Simulation summary

compound  symmetry  method  remark  result  measured
tetragonal NdNi2Sn2  P4/nmm, no. 129  RPBE  −1.66 eV and −1.52 eV on other faces  CO adsorption energy (RPBE) -1.85 eV  -
cubic NbO  Pm-3m, no. 221  r2SCAN  -  crystal density 7.23 g/cm^3; energy above the convex hull of competing phases -51 meV/atom; cohesion energy 6.85 eV/atom; density of states at the Fermi level 0.35 per eV per atom  density = 7.26 g/cm³ (fcc), cohesive energy = 7.3 eV per atom (heat of atomization of crystalline solid)